DFT results

r²SCAN run on Na2SeO4 (Cmcm) finished: energy separation between the two highest valence bands = 0.19 eV
r²SCAN run on Ag3PtPd4 (C2/m) finished: mean ε2 over 800–2500 nm (interband only, no Drude term) = 36
r²SCAN+rVV10 run on PdAg3Cl8 (R-3m) finished: number of electrons in occupied 4d states per Ag atom = 9.8, centroid of the occupied Ag 4d PDOS (E_F = 0) = -2.53 eV, number of electrons in occupied 4d states per Pd atom = 8.2, centroid of the occupied Pd 4d PDOS (E_F = 0) = -4.82 eV, number of electrons in occupied 3p states per Cl atom = 5.4, centroid of the occupied Cl 3p PDOS (E_F = 0) = -3.06 eV
r²SCAN run on PtMoTa2 (P4/mmm) finished: volume-normalised absorption cross-section of a small spherical particle in water over 400–700 nm = 9.8 μm²/μm³, volume-normalised absorption cross-section of a small spherical particle in water over 700–1350 nm = 4.3 μm²/μm³
r²SCAN+rVV10 run on BiLaTe (Pnma) finished: hole effective mass along b = 0.31 m_e, hole effective mass along the a axis = 0.36 m_e, m_h* along c = 0.75 m_e
r²SCAN run on PbK6O5 (I4mm) finished: calculated E_g^dir = 2.01 eV, calculated band gap including spin-orbit coupling = 1.95 eV
r²SCAN run on CaLa5Ag6 (Cmmm) finished: avg. Bader vol. (Ca) = 15.5 Å^3, avg. Bader vol. (La) = 24.9 Å^3, avg. Bader vol. (Ag) = 31.3 Å^3
r²SCAN run on Li2LaTbO2Se2 (P4mm) finished: enthalpy of formation = -2.67 eV atom⁻¹
r²SCAN+rVV10 run on SnBiAg2Te4 (P2/m) finished: elastic tensor component C11 = 84.9 GPa, elastic tensor component C12 = 38.4 GPa, elastic tensor component C13 = 46.8 GPa, elastic tensor component C22 = 91.5 GPa, elastic tensor component C23 = 45.0 GPa, elastic tensor component C33 = 82.8 GPa
r²SCAN+rVV10 run on C13H12MnN8 (P-1) finished: calculated E_g^dir = 0.82 eV
r²SCAN run on YTi3 (P63/mmc) finished: number of electrons in occupied 4d states per Y atom = 2.4, centroid of the occupied Y 4d PDOS (E_F = 0) = -1.33 eV, number of electrons in occupied 3d states per Ti atom = 2.9, centroid of the occupied Ti 3d PDOS (E_F = 0) = -1.09 eV
r²SCAN run on Al4CaSr (F-43m) finished: calculated electronic band gap = 0.00 eV
r²SCAN run on Au2PtNiBa6 (R3) finished: minimum barium–nickel bond distance d_min = 3.14 Å, minimum barium–platinum bond distance d_min = 3.15 Å, minimum barium–gold bond distance d_min = 3.29 Å
r²SCAN run on Ag3AsS4 (P-43n) finished: avg. Bader vol. (Ag) = 21.3 Å^3, avg. Bader vol. (As) = 14.0 Å^3, avg. Bader vol. (S) = 23.8 Å^3
r²SCAN+U run on CuFeCm2O6 (P21/c) finished: minimum iron–oxygen bond distance d_min = 1.98 Å, minimum copper–oxygen bond distance d_min = 2.00 Å, minimum Cm–O interatomic distance = 2.33 Å
r²SCAN+rVV10 run on ZnCaSrSbAs (Cmc21) finished: electron DOS effective mass = 0.17 m_e, effective density of states at the conduction band edge at room temperature = 1.7e+18 cm^-3, CB1–CB2 separation = 0.47 eV, effective mass of a hole (m*_h) = 0.54 m_e, hole density-of-states effective mass = 0.90 m_e, valence-band effective DOS at room temperature = 2.1e+19 cm^-3